Simulation summary

Formula, Symmetry, System, Functional, Remark, O–H–Ti bond angle [°], H···O distance to the nearest acceptor that the O–H bond points toward [Å], Donor–acceptor distance d(O···O) for the closest acceptor faced by O–H [Å], O-H···O angle to the nearest acceptor that the O-H bond points toward [°]
rutile titanium dioxide, "P4_2/mnm, #136", "complex of Mg substituting for Ti and an interstitial H atom (Mg_Ti–H_i), charge -1, C1 symmetry, atom: the defect's H, with 1 O and 1 Ti as neighbours", r2SCAN, the perfect host has unstable modes in r2SCAN, 63, 2.09, 3.06, 170